* amorphous indium gallium oxide with an atomic In:Ga ratio of 1:2, In atom (bonded to 6 O; to 5 O without the defect; 3.65 Å from the defect) at an O vacancy holding one H (charge -1; as H on metal; the missing O was bonded to 1 In and 2 Ga; nearest metals Ga at 1.8 Å, In at 2.1 Å, Ga at 2.4 Å, In at 3.0 Å and Ga at 3.6 Å): r2SCAN (remark: not checked against measurements; a learned potential made the glass; it may ionize in a larger cell; metals trap two of the electrons, and in HSE06 such forms are almost never as stable as charge +1; without the cell's charged background, about 0.2 eV higher per unit of positive charge; with the core hole its sign may differ) In 1s BE shift (initial state only) vs. mean In BE of the defect-free film -0.13 eV, initial-state In 1s core-level shift (CLS) from the same atom's binding energy in the pristine structure -0.06 eV
* amorphous indium gallium zinc oxide with an atomic ratio of In:Ga:Zn = 10:1:1, In atom (bonded to 5 O; 3.38 Å from the defect) at interstitial H (charge +1; as a hydroxyl; nearest metals In at 2.6 Å, Ga at 2.7 Å, In at 2.7 Å, In at 3.3 Å and In at 3.4 Å): r2SCAN (remark: not checked against measurements; a learned potential made the glass; includes a lasting rearrangement of the glass; without the cell's charged background, about 0.2 eV higher per unit of positive charge; with the core hole its sign may differ) In 1s BE shift (initial state only) vs. mean In BE of the defect-free film -0.11 eV, initial-state In 1s core-level shift (CLS) from the same atom's binding energy in the pristine structure 0.02 eV
* amorphous In-Ga-Zn oxide (In:Ga:Zn = 3:2:1), In atom (bonded to 5 O; to 6 O without the defect; 3.97 Å from the defect) at an O vacancy holding one H (charge +1; as H on metal; the missing O was bonded to 1 In, 1 Ga and 2 Zn; nearest metals In at 2.0 Å, Zn at 2.1 Å, Zn at 2.3 Å, Ga at 2.5 Å and In at 3.6 Å): r2SCAN (remark: not checked against measurements; a learned potential made the glass; includes a lasting rearrangement of the glass; without the cell's charged background, about 0.2 eV higher per unit of positive charge; with the core hole its sign may differ) In 1s BE shift (initial state only) vs. mean In BE of the defect-free film 0.87 eV, initial-state In 1s core-level shift (CLS) from the same atom's binding energy in the pristine structure 0.19 eV
* amorphous In-Zn oxide (In:Zn = 2:1), In atom (with a share of the trapped electrons; neighbours O at 2.10, 2.15, 2.21 and 2.58 Å; H at 2.30 Å; nearest metal In at 2.87 Å; 1.75 Å from the defect) at an O vacancy holding one H (charge -1; as H on metal; the missing O was bonded to 3 In; nearest metals In at 1.8 Å, In at 2.1 Å, In at 2.7 Å, In at 3.5 Å and In at 3.6 Å): r2SCAN (remark: not checked against measurements; a learned potential made the glass; it may ionize in a larger cell; metals trap two of the electrons, and in HSE06 such forms are almost never as stable as charge +1; without the cell's charged background, about 0.2 eV higher per unit of positive charge; with the core hole its sign may differ) In 1s BE shift (initial state only) vs. mean In BE of the defect-free film 0.21 eV, initial-state In 1s core-level shift (CLS) from the same atom's binding energy in the pristine structure 0.06 eV
* amorphous InGaZnO4 (a-InGaZnO4), In atom (bonded to 5 O; 3.63 Å from the defect) at interstitial H (charge +1; as a hydroxyl; nearest metals In at 2.5 Å, Zn at 2.5 Å, Zn at 2.5 Å, Ga at 2.8 Å and Zn at 3.1 Å): r2SCAN (remark: not checked against measurements; a learned potential made the glass; without the cell's charged background, about 0.2 eV higher per unit of positive charge; with the core hole its sign may differ) In 1s BE shift (initial state only) vs. mean In BE of the defect-free film 0.35 eV, initial-state In 1s core-level shift (CLS) from the same atom's binding energy in the pristine structure 0.09 eV
* amorphous indium gallium zinc oxide with an atomic ratio of In:Ga:Zn = 4:1:1, In atom (bonded to 6 O; 3.40 Å from the defect) at interstitial H (charge -1; as H on metal; nearest metals Ga at 1.6 Å, In at 2.0 Å, In at 3.1 Å, In at 3.3 Å and In at 3.4 Å): r2SCAN (remark: not checked against measurements; a learned potential made the glass; usually not the lowest form at this charge; includes a lasting rearrangement of the glass; without the cell's charged background, about 0.2 eV higher per unit of positive charge; with the core hole its sign may differ) In 1s BE shift (initial state only) vs. mean In BE of the defect-free film -0.21 eV, initial-state In 1s core-level shift (CLS) from the same atom's binding energy in the pristine structure 0.00 eV
* amorphous indium gallium zinc oxide with an atomic ratio of In:Ga:Zn = 3:1:1, In atom (bonded to 6 O; 2.32 Å from the defect) at an O vacancy holding one H (charge +1; as H on metal; the missing O was bonded to 3 In; nearest metals In at 2.0 Å, In at 2.1 Å, In at 2.3 Å, Zn at 2.8 Å and Ga at 3.3 Å): r2SCAN (remark: not checked against measurements; a learned potential made the glass; includes a lasting rearrangement of the glass; without the cell's charged background, about 0.2 eV higher per unit of positive charge; with the core hole its sign may differ) In 1s BE shift (initial state only) vs. mean In BE of the defect-free film 0.17 eV, initial-state In 1s core-level shift (CLS) from the same atom's binding energy in the pristine structure 0.39 eV
* amorphous indium gallium zinc oxide with an atomic ratio of In:Ga:Zn = 5:1:6, In atom (bonded to 6 O; 3.74 Å from the defect) at an O vacancy holding two H (charge 0; as two H on metals; the missing O was bonded to 1 In and 2 Zn; nearest metals Zn at 1.9 Å, In at 2.1 Å, Zn at 2.1 Å, Zn at 2.8 Å and Zn at 3.0 Å): r2SCAN (remark: not checked against measurements; a learned potential made the glass; includes a lasting rearrangement of the glass; with the core hole its sign may differ) In 1s BE shift (initial state only) vs. mean In BE of the defect-free film -0.34 eV, initial-state In 1s core-level shift (CLS) from the same atom's binding energy in the pristine structure 0.05 eV